Simulation summary

Calculations on LuMo<sub>5</sub> (P4/mmm, No. 123) with DFT-r2SCAN (remark: doubtful) yield a minimum optical phonon frequency ω<sub>min</sub> at the Γ point (imaginary modes negative) of 66.62 cm-1.
Calculations on Bi<sub>3</sub>AlTe<sub>6</sub> (R3m, No. 160) with rVV10 yield an enthalpy of formation of -0.23 eV/atom.
Calculations on lithium stannate (Li<sub>2</sub>SnO<sub>3</sub>) (Cmmm, No. 65) (-1.2% [100] uniaxial strain) with DFT-HSE06 yield a largest O–ligand distance in the first coordination shell of 2.170 angstrom and an avg. transverse strain ε<sub>T</sub> of 0.374 %.
With AM05, we obtain for Ta2BP (P63/mmc) a N(E) within ~0.2 eV of E<sub>F</sub> of 0.223 states/eV per atom.
With rev-vdW-DF2, we obtain for V<sub>4</sub>GeSn<sub>3</sub> (Amm2, No. 38) (remark: doubtful: it includes the strain energy of another functional's geometry) an enthalpy of formation of 0.39 eV/atom.
Calculations on Hg<sub>2</sub>BeSeTe<sub>2</sub> (Imm2, No. 44) (at a pressure of 3 GPa) with DFT-PBEsol yield a cell volume per atom of 26.5 A^3/atom.
Calculations on WAlSe3S (Amm2) with SevenNet-l3i5 (machine-learned potential) yield a cell volume per atom of 22.1 A^3/atom.
With DFT-r2SCAN, we obtain for Y<sub>2</sub>IrSi<sub>2</sub> (P4/mbm, No. 127) a N(E) within ~0.2 eV of E<sub>F</sub> of 0.469 states/eV per atom.
With vdW-DF-cx, we obtain for ScCo<sub>3</sub>B<sub>2</sub> (P6/mmm, No. 191) a N(E) within ~0.4 eV of E<sub>F</sub> of 0.619 states/eV per atom.
With DFT-r2SCAN, we obtain for Mg<sub>5</sub>TiSn<sub>2</sub> (C222, No. 21) (in the Mg<sub>5</sub>TiAl<sub>2</sub> lattice) a ⟨d<sub>NN</sub>⟩ of 3.011 angstrom and an average Sn-site bond length (12 nearest neighbors) of 3.036 angstrom.
With DFT-HSE06, we obtain for BaVN3 (Cmcm) (at 8 GPa) (remark: without LO-TO splitting) a highest-frequency Γ mode without LO–TO splitting of 1264 cm-1.
Calculations on SrSbAs (Cmcm, No. 63) with DFT-HSE06 (remark: doubtful) yield a N(E) within ~0.2 eV of E<sub>F</sub> of 0.317 states/eV per atom.
Calculations on LiNbO3-type magnesium titanate (R3c, No. 161) (+2% biaxial strain in (10-10), no Poisson relaxation) with optPBE-vdW yield a calculated E<sub>g</sub> of 3.33 eV. Experimentally, unstrained MgTiO3 (geikielite, R-3) has a band gap of 3.7 eV.
Calculations on hafnium monosilicide (HfSi) (Cmcm, No. 63) with DFT-PBEsol yield a N(E) within ~0.2 eV of E<sub>F</sub> of 0.257 states/eV per atom, a Hill shear modulus of 98.41 GPa, a Hill-averaged Young's modulus of 245.7 GPa, a relative energy vs. the Pnma polymorph of 2.20 meV/atom, a ν<sub>VRH</sub> of 0.248 and a longitudinal sound velocity v<sub>l</sub> (polycrystalline) of 5.341 km/s.
With LDA+SOC, we obtain for NaIrS2 (P-3m1) a calculated E<sub>g</sub> of 0.97 eV.
With DFT-PBEsol, we obtain for Ga<sub>2</sub>SbBi (I-42d, No. 122) a minimum optical phonon frequency ω<sub>min</sub> at the Γ point (imaginary modes negative) of 37.58 cm-1.